DFT-PBEsol gives the band of the rock of SiH3 bonded to Si (2 modes per cell) at the reacting site after the step SiH4(g) → SiH3* + H* (at the two atoms of one dimer (bare Si and bare Si)) on bare silicon (001) surface with a 2×1 reconstruction (computational cell 2.4 nm² in area) (remark: not checked against measurements; the product may have lower forms) an IR intensity per cell with the field normal to the surface of 0.9 km/mol.
hybrid DFT (HSE06) predicts that ScRuP (P-62m) (r2SCAN structure) has a v_F (Fermi-surface average) of 7.13 ×10⁵ m/s.
one-shot HSE06 on r2SCAN+rVV10 orbitals and geometries gives a freestanding (100)-oriented brookite (Pbca) TiO2 film 6 cation layers thick (clean slab, indexed to a 9.2 × 5.4 × 5.1 Å bulk cell) (remark: not checked against measurements; one-shot gaps come out too wide in this compound; the k-mesh can miss a band edge) a depth of the bulk conduction band minimum below the mean vacuum level of the two faces of 4.47 eV.
r2SCAN + T-matrix and Boltzmann transport gives In-site Be (Be_In) in indium gallium zinc oxide (ZnInGaO4) (R3m, No. 160) (ordered supercell, defect charge -1, Be displaced from the lattice site after relaxation, defect density 1e20 cm^-3, excluding scattering by free carriers) (remark: this method missed its lab check on dopants that give free carriers; the defect's scattering is probably a little low; the real, disordered material conducts heat much less well) a mean phonon-defect scattering rate at 0.5 THz (force-constant perturbation only) of 0.018 ns⁻¹, a mean phonon-defect scattering rate at 1 THz (force-constant perturbation only) of 0.30 ns⁻¹, a mean phonon-defect scattering rate at 1.5 THz (force-constant perturbation only) of 1.6 ns⁻¹, a mean phonon-defect scattering rate at 2 THz (force-constant perturbation only) of 7.4 ns⁻¹, a mean phonon-defect scattering rate at 3 THz (force-constant perturbation only) of 71 ns⁻¹ and a mean phonon-defect scattering rate at 4 THz (force-constant perturbation only) of 92 ns⁻¹.
r2SCAN+rVV10 predicts that a slab model of the orthorhombic Pbcn HfO2 (100) surface (free-standing, 5 cation layers) (clean slab, indexed to a 4.9 × 5.7 × 5.2 Å bulk cell) (remark: this method missed its lab check) has a deviation of the cation interplanar spacing d_1,2 from its bulk value (planes indexed from the surface, averaged over the two film surfaces) of -0.7 % and a deviation of the cation interplanar spacing d_2,3 from its bulk value (planes indexed from the surface, averaged over the two film surfaces) of 0.1 %.
transition-state theory with Eckart tunneling on r2SCAN-D4//ωB97X-D3(BJ) gives the gas-phase protolysis Rh(CH2CHCH2)(CO)2 + HCl → RhCl(CO)2 + CH3CHCH2 (remark: the same calculation in ωB97M-V missed its lab check on rates; a lower saddle may exist) a log₁₀[k_∞(100 °C)/(cm³ molec⁻¹ s⁻¹)] of -20.2, a log₁₀[k_∞(200 °C)/(cm³ molec⁻¹ s⁻¹)] of -18.8, a log₁₀[k_∞(300 °C)/(cm³ molec⁻¹ s⁻¹)] of -17.8 and a log₁₀[k_∞(400 °C)/(cm³ molec⁻¹ s⁻¹)] of -17.1.
rev-vdW-DF2 gives an adlayer of CH3O on Si-terminated TiSi2(111) in the C54 phase (slab area 1.36 × 10⁻¹⁴ cm² per cell) (remark: not checked against measurements; the surface itself rearranges; at best metastable in rev-vdW-DF2; may be far too high, as forms that rebuild the surface were set aside) a ΔE_f per adsorbate at θ = 12.5 nm⁻² (ref. CH4(g), H2O(g), H2(g)) of 0.57 eV and a ΔE_f per adsorbate at θ = 13.2 nm⁻² (ref. CH4(g), H2O(g), H2(g)) of 0.78 eV.
transition-state theory on r2SCAN+rVV10 gives the etch step (*O)2SiF2 + HF(g) + H2O(g) → (*O)SiF3 + *OH + H2O(g) (HF breaking the Si-O back bond, with H2O as the proton's relay; once the site has reacted with 1 HF) on (101) surface of α-cristobalite SiO2 with 4.9 F/nm² (periodic surface cell, 1.63 nm² in area) (remark: this method missed its lab check on barriers) a log10 k (k in s⁻¹) at 25 °C, starting from the adsorbed state of 0.4, a log10 k (k in s⁻¹) at 250 °C, starting from the adsorbed state of 4.6 and a log10 k (k in s⁻¹) at 600 °C, starting from the adsorbed state of 6.8.
scalar-relativistic r2SCAN gives the He + O system (two neutral atoms in free space) (sign convention: + for a positive O end, state: lowest found) a μ(R = 0.25 Å) of -1.36 D, a μ(R = 0.3 Å) of -1.58 D, a μ(R = 0.35 Å) of -1.76 D, a μ(R = 0.4 Å) of -1.91 D, a μ(R = 0.45 Å) of -2.04 D and a μ(R = 0.5 Å) of -2.15 D.
r2SCAN+rVV10 gives a short-circuited SrRuO3/PbTiO3/SrRuO3 (001) capacitor with a tetragonal P4mm film and SrO-terminated electrodes (film: 17 cation layers, termination: TiO2, biaxial strain: -1%, electrodes: SrRuO3 (cubic perovskite) strained to the film, model: abrupt single-domain) (remark: this method missed its lab check; sensitive to spin; carriers spilled into the film in r2SCAN+rVV10, so barriers and fields reflect a pinned band edge, not the interface; includes any change in the interface's bonding) a change in electron Schottky barrier height on polarization reversal (P away from minus toward the electrode) of 1.80 eV, a change in electron barrier height on polarisation reversal (away from the electrode minus towards it, rescaled to a thick film) of 3.47 eV and an effective screening length of the metal–ferroelectric interface of 0.152 angstrom.
HSE06 (relaxed in HSE06) predicts that an H at an O vacancy site in amorphous In Ga oxide with In and Ga in the atomic ratio 2:1 (E_F − E_CBM = 0, vs. ½O2 and ½H2) (remark: a learned potential made the glass; not checked against measurements; some of its traps are shallow in r2SCAN, and may ionise in a larger cell) has a formation energy standard deviation among defect sites, charge -1 of 0.47 eV.
PBE0-D3(BJ)//ωB97X-D3(BJ) gives the reaction TaF3(g) → TaF2(g) + F(g) (remark: not checked against measurements; a ground state's spin is unsure) a BDE at 0 K of 6.32 eV.